The (010) surface of In3Ga2As3Sb2 [Imm2] (4.3 Å film) was studied in HSE06, where its conduction band minimum below the vacuum level equals 3.85 eV. Within mBEEF, a (100)-oriented Al<sub>5</sub>P<sub>2</sub>Sb<sub>3</sub> surface [I-4m2, #119] (6.2 Å film) is found to have a conduction band minimum below the vacuum level of 5.15 eV. a (11-20)-oriented CdInSbS surface [R3m, #160] (6.6 Å film) was studied in TM, where its conduction band minimum below the vacuum level equals 3.97 eV. Within PBEsol, a (100)-oriented Ba<sub>2</sub>Ca<sub>2</sub>SbBiS surface [I4mm, #107] (5.2 Å film) is found to have a conduction band minimum below the vacuum level of 1.90 eV. a (10-10)-oriented K<sub>5</sub>CuSb<sub>2</sub> surface [R-3m, #166] (5.1 Å film) was studied in BLYP, where its conduction band minimum below the vacuum level equals 0.55 eV. Within r²SCAN+D3(BJ), a (001)-oriented In<sub>2</sub>HfO<sub>5</sub> surface [Cmcm, #63] (10.7 Å film) is found to have a conduction band minimum below the vacuum level of 3.75 eV. a (11-20)-oriented Zn<sub>4</sub>S<sub>3</sub>Te surface [R3m, #160] (9.8 Å film) was studied in r2SCAN, where its conduction band minimum below the vacuum level equals 3.43 eV. Within PBEsol, a (11-20)-oriented CdZn<sub>4</sub>Se<sub>4</sub>Te surface [R3m, #160] (8.2 Å film) is found to have a conduction band minimum below the vacuum level of 3.88 eV. Within r2SCAN, a slab cut parallel to the (010) plane of CaPb<sub>2</sub>Te<sub>3</sub> (about 10 Å thick) is found to have a conduction band minimum below the vacuum level of 3.35 eV. Within r2SCAN, the (11-20) surface of Hf2PtNiSi2 [R3m] (10.4 Å film) is found to have a conduction band minimum below the vacuum level of 4.01 eV. Within HISS, a (001)-oriented cesium tetrahydroborate surface [F-43m, #216] (3.6 Å film) is found to have a conduction band minimum below the vacuum level of 0.83 eV. A Tl<sub>Cd</sub> center in a sheet of cadmium(II) bromide (1 in 12) was studied in PBEsol, where its conduction band minimum below the vacuum level equals 5.85 eV. a (11-20)-oriented RaGaAs surface [P3m1, #156] (6.5 Å film) was studied in HISS, where its conduction band minimum below the vacuum level equals 2.46 eV. Within r2SCAN, a (010)-oriented dipotassium pentaselenide surface [C2/m, #12] (12.4 Å film) is found to have a conduction band minimum below the vacuum level of 3.57 eV. a (110)-oriented PdTl<sub>2</sub>Cl<sub>6</sub> surface [Fm-3m, #225] (13.7 Å film) was studied in optB88-vdW, where its conduction band minimum below the vacuum level equals 6.48 eV. Within rev-vdW-DF2, a two-dimensional structure of matlockite-type PbFI (1 layer) is found to have a conduction band minimum below the vacuum level of 4.42 eV.